DFT results

DFT (r2SCAN) run on H interstitial near the amorphous Hf₀.₅Zr₀.₅O₂/amorphous SiO₂ interface, within amorphous SiO₂, 1.3 Å off interface 1, attached to 1 O in charge state q = +1, to 1 Si in charge state q = -1 (remark: one site in one model; shallow levels aren't counted; its depth differs with its charge) finished: stable charge with the Fermi level at the VBM of amorphous Hf0.5Zr0.5O2 = 1 e, stable charge with the Fermi level at the CBM of amorphous Hf0.5Zr0.5O2 = -1 e